[rev-vdW-DF2] BN(a) → B(a) + N(a) dissociation step on the Al-terminated Al3Ti(110) facet (remark: not checked against measurements; the surface itself rearranges): ΔE of reaction with adsorbates at infinite separation = 0.74 eV
[transition-state theory on optB88-vdW//r²SCAN+rVV10] bare TiN(100) slab, reaction [C4H7O]* + Ru(tmm)(CO)3 → [C4H7O]Ru(tmm)(CO)2* + CO (Ru(tmm)(CO)3 = tricarbonyl(trimethylenemethane)ruthenium) at a full inhibitor layer of butanal (bound by butanal → C4H7O* + ½ H2; 5.6 per nm²), lateral cell area 1.78 nm², under 10 Pa of gas (remark: not checked against measurements; an unconfirmed saddle; with estimated vibrations): base-10 logarithm of the reverse rate coefficient in s⁻¹ at 250 °C = 9.8, log10 of the reaction probability at 250 °C = -28.2
[PBEsol] face-centered cubic Rh, vacancy-assisted diffusion of substitutional Nb on Rh sites, path: the lowest for long-range travel (remark: a rival form or path lies close; this method missed its lab check): diffusion barrier at -1.5% volume change under isotropic (hydrostatic) strain = 2.094 eV, diffusion barrier at +1.5% volume change under isotropic (hydrostatic) strain = 1.936 eV, migration energy at -2% biaxial strain in the (111) plane for the most favorable orientation = 2.096 eV, migration energy at +2% biaxial strain in the (111) plane for the most favorable orientation = 1.821 eV, migration energy at -1% strain under uniaxial stress along [100], most favorable orientation = 1.959 eV, migration energy at +1% strain under uniaxial stress along [100], most favorable orientation = 1.885 eV
[rev-vdW-DF2//r²SCAN+rVV10] amorphous HfOF2, ligand transfer F* + SiCl4 → Cl* + SiFCl3, which hands Cl to a top Hf atom (originally bonded to 6 F), 1.39 nm² cell (remark: not checked against measurements; one site of one small amorphous model): adsorption energy E_ads prior to reaction, with negative values for exothermic adsorption = -0.43 eV, energy of the separated products relative to the separated reactants = -0.12 eV, reaction energy from the separated reactants to the adsorbed products, before desorption = -0.43 eV, reaction energy of the product desorption step = 0.31 eV, ΔE (separated reactants → separated products, most stable surface structure found) = -0.21 eV
[transition-state theory on optB88-vdW//r²SCAN+rVV10] bare (0001) face of ruthenium, reaction Ru(EtCp)2 → C14H17Ru* + H* (by C-H scission; Ru(EtCp)2 = bis(ethylcyclopentadienyl)ruthenium) at a full inhibitor layer of acetylacetone (enol) (bound by Hacac → C5H7O2* + ½ H2; 2.5 per nm²), lateral cell area 1.57 nm², under 10 Pa of gas (remark: not checked against measurements; from a constrained structure, not a true saddle; the inhibitors move aside, over an unknown barrier; with estimated vibrations): activation energy of the reaction from the adsorbed state, from the local Arrhenius slope at 250 °C = 0.84 eV, decadic logarithm of the rate coefficient in s⁻¹ for reaction out of the adsorbed state at 250 °C = 4.8, base-10 logarithm of the reverse rate coefficient in s⁻¹ at 250 °C = 8.2, log10 of the reaction probability at 250 °C = -3.3
[LAK on r²SCAN geometries] amorphous indium gallium zinc oxide with an atomic ratio of In:Ga:Zn = 2:2:1, O atom (bonded to 2 In and 1 Ga; 3.64 Å from the defect) at interstitial H (charge +1; as a hydroxyl; nearest metals Zn at 2.4 Å, In at 2.6 Å, In at 2.7 Å, Zn at 2.8 Å and Ga at 2.9 Å) (remark: such values missed their lab check; a learned potential made the glass): C_Q(¹⁷O) = 3.76 MHz
[r2SCAN] AlN [P63mc, #186], WZ, (10-11)[-12-10] shear loading, other σij = 0: min. Al-N distance at max. stress (neighbors defined at zero strain) = 1.85 Å, maximum Al–N bond length at peak stress (bonds as defined in the unstrained crystal) = 1.96 Å
[PBE0-D3(BJ)//ωB97X-D3(BJ)] reactant complex for gas-phase abstraction from TiBr4 by SiCl3 to give TiBr3 and SiBrCl3, spin multiplicity 2 (remark: not checked against measurements): 298 K enthalpy referenced to the isolated reactants = -30.2 kJ mol⁻¹
[HSE06-D3(BJ)//r²SCAN+rVV10] hydroxylated (0001) surface of α-quartz SiO2 with 9.7 geminal Si-OH groups per nm², etch step (*O)2SiF2 + CH2F2(g) → (*O)SiF3 + *OCH2F (CH2F2 breaking the Si-O back bond), A_cell = 1.44 nm²: calculated Eg of the thin slab before reaction, surface states included = 7.41 eV, vacuum-referenced highest occupied eigenvalue of the slab prior to the step = -9.10 eV, energy of the lowest unoccupied state of the initial slab, referenced to vacuum = -1.69 eV, calculated energy gap Eg of the thin slab with its surface states at the transition state = 3.98 eV, calculated gap between the highest occupied and lowest unoccupied levels of the thin slab with adsorbed products, including surface states = 7.45 eV
[r²SCAN+rVV10] a-Al2O3 slab with 7.2 surface OH per nm², reaction Ru(tmm)(CO)3 → Ru(tmm)(CO)2* + CO (Ru(tmm)(CO)3 = tricarbonyl(trimethylenemethane)ruthenium) at a full inhibitor layer of ethanol (bound by EtOH + OH* → C2H5O* + H2O; 5.4 per nm²), less one molecule per cell,, in-plane cell area 1.11 nm² (remark: not checked against measurements; a product has no bond to the surface, and might desorb; one patch of a glass that a learned potential made; the slab has a lower form): reaction energy with the products still adsorbed, referenced to the separated reactants = 1.83 eV, reaction energy to the fully separated products, referenced to the separated reactants = 1.84 eV
[r²SCAN + transition-state theory with a kT/h prefactor] •Ga≡N3 defect near the interface of Si3N4 on polar-face GaN, 0.6 Å into the GaN from interface 1, the Ga face, (0001), of GaN against Si3N4, total charge 0, reaction: Ga-H → bare Ga + H on a nearby anion (remark: one path at one site in one model; not checked against measurements): log10 of the ZPE-corrected forward rate constant in s⁻¹ at 125 °C = -6.2, log10 of the ZPE-corrected forward rate constant in s⁻¹ at 400 °C = 1.9
[r²SCAN+rVV10] HCl adsorbed on the hydroxylated anatase TiO2 (001) surface (4.7 terminal OH nm⁻²), molecular adsorption, coverage 0.78 nm⁻² (remark: the real surface's reconstruction is left out): length of the shortest Cl-H···O H-bond, measured from the adsorbate H atom to the acceptor = 1.50 Å, largest-magnitude change in Cl-H bond length on adsorption (signed) = 0.093 Å
[ωB97X-D3(BJ)] the gas-phase oxidative addition Rh(acac) + HCl → RhH(acac)Cl, acac: acetylacetonate (remark: a ground state's spin is unsure): ΔS_rxn at 298 K and 1 bar = -153.4 J/(mol K), zero-point vibrational energy contribution to the heat of reaction = 10.5 kJ mol⁻¹
[RPBE//rev-vdW-DF2] the reaction Mo(N(CH3)2)4* → Mo(CH3NCH2)(N(CH3)2)3* + H* on Mo(110) precovered with 3.4 N(CH3)2 per nm², 1.75 nm² cell (remark: the barrier may be too low, as DFT didn't follow the whole path; the reactant is unbound in this method, so this means little): activation barrier relative to the adsorbed reactant = 0.27 eV
[rev-vdW-DF2//r²SCAN+rVV10] RuCp2 adsorbed on amorphous Si3N4 with 4.3 NH2 and 4.3 NH per nm², molecular adsorption, coverage 0.86 nm⁻² (remark: not checked against measurements; one small patch, and a learned potential made the glass; the surface is metastable, as it has a lower form): adsorption energy E_ads (negative = exothermic) = -0.67 eV
[LAK on r²SCAN geometries] glassy InGaZnO4, O atom (bonded to 1 In and 2 Ga; 2.45 Å from the defect) at an O vacancy holding one H (charge -1; as H on metal; the missing O was bonded to 3 In and 1 Ga; nearest metals Ga at 1.5 Å, Zn at 1.9 Å, Ga at 2.2 Å, Zn at 3.2 Å and Ga at 3.3 Å) (remark: such values missed their lab check; a learned potential made the glass; metals trap two of the electrons, and in HSE06 such forms are almost never as stable as charge +1): C_Q(¹⁷O) = 5.86 MHz
[B2GP-PLYP-D3(BJ)//ωB97X-D3(BJ)] reaction NbO(NH2)3(g) → NbO(NH2)2(g) + NH2(g) (remark: not checked against measurements; a structure keeps a stray imaginary mode): BDE at 0 K = 4.05 eV
[r²SCAN+rVV10] (2×1)-reconstructed Si(100) with OH/H-capped dimers (one of each per dimer), every OH on the same side of the row, etch step (*Si)2(*SiH)Si(OH) + HF(g) + H2O(g) → (*Si)(*SiH)SiF(OH) + *SiH + H2O(g) (HF breaking the Si-Si back bond, with H2O as the proton's relay), 1.18 nm² slab cell (remark: not checked against measurements): ΔEco-ads of the two molecules prior to reaction (negative means binding) = -1.48 eV, energy of the separated products relative to the separated reactants = -0.99 eV, reaction energy from the separated reactants to the adsorbed products, before desorption = -1.55 eV, reaction energy of the product desorption step = 0.56 eV
[r²SCAN+rVV10] germanium (100) surface in the 2×1 reconstruction with one bromine atom at each end of every dimer, etch step (*Ge)GeBr3 → *GeBr + GeBr2(g) (GeBr2 leaving; once the site has reacted with 2 Br2), A_cell = 1.28 nm² (remark: includes the strain of a crowded layer; its k-points omit Γ, so the gap may be too wide; may include the relief of strain in an etched pit; other bonds change too): E_HOMO of the reacted slab (E_vac = 0, any gas product removed) = -6.08 eV, vacuum-aligned lowest unoccupied level of the product slab, free of gaseous products = -4.95 eV
[HSE06 ΔSCF] SiO2 film on the Si(001) substrate in model 3, O atom (bonded to 2 Si at 1.61 to 1.64 Å with an angle of 131°; 3.3 Å from the defect's centre; 1.6 Å into the Si from the interface) at a Si dangling bond (backed by three Si, a model of the Pb1 centre) (charge +1; 1.4 Å into the Si from the interface) in a stack (remark: atoms' shifts narrowly missed their lab check; one small model of the interface; includes this model's interface dipole): EB − ⟨EB⟩ for O 1s (average taken inside the amorphous SiO2 without the defect) = -1.12 eV
[HSE06] monoclinic HfO2, Cu-for-Hf substitution (Cu_{Hf}), charge -2, spin 1/2, about C1 symmetry, nucleus: Cu with 4 O at 1.91 to 2.11 Å, part of the defect and with the most spin (remark: not checked against measurements): ⁶³Cu quadrupole coupling constant CQ = 74.8 MHz, electric field gradient asymmetry parameter = 0.43
[LAK on r²SCAN geometries] amorphous In-Ga-Zn oxide (In:Ga:Zn = 2:1:1), O atom (bonded to 3 In; to 4 In without the defect; 2.53 Å from the defect) at interstitial H (charge -1; as a hydroxyl; nearest metals Ga at 2.5 Å, Ga at 2.6 Å, In at 2.7 Å, In at 2.7 Å and In at 2.8 Å) (remark: such values missed their lab check; a learned potential made the glass; metals trap two of the electrons, and in HSE06 such forms are almost never as stable as charge +1; includes a lasting rearrangement of the glass; the sign means little, as η is near 1): C_Q(¹⁷O) = 3.93 MHz
[a collision-limit estimate on ωB97M-V//PBE0-D3(BJ)] gas-phase reaction SnCl4(NH3) → SnCl4 + NH3 (remark: not checked against measurements): upper limit of log10 k∞ (k∞ in s⁻¹) at 200 °C = 10.2, upper limit of log10 k∞ (k∞ in s⁻¹) at 300 °C = 11.3, upper limit of log10 k∞ (k∞ in s⁻¹) at 400 °C = 12.1
[transition-state theory on rev-vdW-DF2//r²SCAN+rVV10] otherwise clean GaN(10-10) surface, reaction OH* → O* + H* (decomposition of an adsorbed fragment; the group's H moves to a surface N atom that is three or more bonds from its site, and its O atom bonds to a surface Ga atom that is two bonds from its site) at two bonded surface atoms (Ga-OH and N-H), in-plane supercell area 1.32 nm² (remark: r2SCAN+rVV10 missed its lab check on barriers): log10 of the rate constant in s⁻¹ at 700 °C = 5.6, log10 of the rate constant in s⁻¹ at 900 °C = 6.8, log10 of the rate constant in s⁻¹ at 1100 °C = 7.5